DFT results

Crystal & Space group & Theory & Mixing enthalpy with respect to P3m1 In2Al2NP3 and P3m1 Ga2Al2NP3 [meV atom⁻¹] \\
\hline
InGaAl2NP3 & Cm & MACE-MPA-0 (machine-learned potential) & -6.738 \\